Calculated properties

Task: estimate the r2SCAN+D3(BJ) result for ordered ZrBr2.5Cl0.5 (space group Amm2).
Answer: formation energy -1.9 eV atom⁻¹

Q: What does LDA give for Ti8Ru3Cu5 (space group P4mm) (remark: doubtful: it includes the strain energy of another functional's geometry)?
A: The formation energy is -0.2 eV atom⁻¹.

Task: estimate the RPA@r2SCAN result for Al2PN (space group Amm2).
Answer: formation energy -0.6 eV atom⁻¹

Q: What does PBEsol+D3(BJ) give for COS (space group R3m)?
A: The formation energy is -0.5 eV atom⁻¹.

Task: estimate the PET-OMAD-S (machine-learned potential) result for Zr3AlSe (space group Cmcm).
Answer: formation energy -0.7 eV atom⁻¹

Task: estimate the rMS-RPBEl result for PdTeSe (space group P-3m1) (remark: doubtful: it includes the strain energy of another functional's geometry).
Answer: formation energy -0.3 eV atom⁻¹

Q: What does PET-OMat-S (machine-learned potential) give for Ti4Fe2IrRh (space group P4/mmm)?
A: The formation energy is -0.6 eV atom⁻¹.

Task: estimate the PBEsol result for Ca2Ag3Ga (space group R-3m).
Answer: formation energy -0.3 eV atom⁻¹

Task: estimate the PBEsol result for BaInTe2F (space group P4/mmm).
Answer: formation energy -1.4 eV atom⁻¹

Q: What does SevenNet-l3i5 (machine-learned potential) give for CsNdO2 (space group R-3m)?
A: The formation energy is -2.5 eV atom⁻¹.

Task: estimate the PBEsol+D3(BJ) result for ordered Hg0.5Mg0.5S0.75Te0.25 (space group P4mm) (remark: doubtful: it includes the strain energy of another functional's geometry).
Answer: formation energy -0.7 eV atom⁻¹

Task: estimate the SevenNet-l3i5+D3(BJ) (machine-learned potential) result for C6H6ClNO (space group P2_1) (remark: doubtful: it relaxed to a cell whose proportions differ from the given one's by over 8%).
Answer: formation energy -0.2 eV atom⁻¹

Task: estimate the HSE06 result for AgSbSeS (space group R3m).
Answer: formation energy -0.2 eV atom⁻¹

Task: estimate the PBEsol result for KLaTi2O6 (space group C2/m).
Answer: formation energy -3.1 eV atom⁻¹

Task: estimate the rMS-RPBEl result for In7N3Sb2As2 (space group P1) (remark: doubtful: it includes the strain energy of another functional's geometry).
Answer: formation energy 0.2 eV atom⁻¹

Task: estimate the PBEsol result for BaSrY2O5 (space group P-1) (P-1 order with 0% unlike pairs).
Answer: formation energy -3.2 eV atom⁻¹

Task: estimate the PBEsol result for Sn2Se3 (space group C2/c).
Answer: formation energy -0.3 eV atom⁻¹

When Ni3P (I-4) is measured, the formation enthalpy is -200.2 kJ/mol (298 K, relative to white phosphorus).
Q: What does LDA give for Ni3P (space group P6322)?
A: The formation energy is -0.2 eV atom⁻¹.

Task: estimate the optB88-vdW result for cubic antiperovskite Ca3SnO.
Answer: formation energy -1.9 eV atom⁻¹

Task: estimate the BEEF-vdW result for Pd2Ni12CuAg (space group Cmmm) (remark: doubtful: it includes the strain energy of another functional's geometry).
Answer: formation energy 0.1 eV atom⁻¹

Task: estimate the HSE06 result for ordered Cd0.5Zn0.5Te (space group Aem2).
Answer: formation energy -0.6 eV atom⁻¹

Q: What does PBEsol give for CoPSe (space group P2_1/c)?
A: The formation energy is -0.6 eV atom⁻¹.

Task: estimate the r2SCAN result for Ni7AuIn4 (space group P-6m2).
Answer: formation energy 0.0 eV atom⁻¹

Task: estimate the HSE06 result for Pt2CoAl3 (space group P4/mmm) (remark: doubtful: it includes the strain energy of another functional's geometry).
Answer: formation energy -0.9 eV atom⁻¹

Q: What does PBEsol give for Hf2Nb2C3 (space group C2/m)?
A: The formation energy is -0.8 eV atom⁻¹.

Task: estimate the OFR2 result for CoZr4N5 (space group I4/m) (spins ferromagnetic) (remark: doubtful: it includes the strain energy of another functional's geometry).
Answer: formation energy -1.6 eV atom⁻¹

Q: What does rVV10 give for C6H7NS3 (space group P2_1/m)?
A: The formation energy is -0.1 eV atom⁻¹.

Task: estimate the r2SCAN+SOC result for Ta4Pt5Pd (space group P4/mmm).
Answer: formation energy -0.6 eV atom⁻¹

Q: What does optB88-vdW give for CsHgBr3 (space group Pm-3m)?
A: The formation energy is -1.5 eV atom⁻¹.

Task: estimate the HSE06 result for Au5Zn4Al (space group P4/mmm) (remark: doubtful: it includes the strain energy of another functional's geometry).
Answer: formation energy -0.3 eV atom⁻¹

Task: estimate the RPA@r2SCAN result for Sb2SSe2 (space group P-3m1).
Answer: formation energy -0.3 eV atom⁻¹

Q: What does vdW-DF2 give for BiSbTe (space group Pnma)?
A: The formation energy is -0.1 eV atom⁻¹.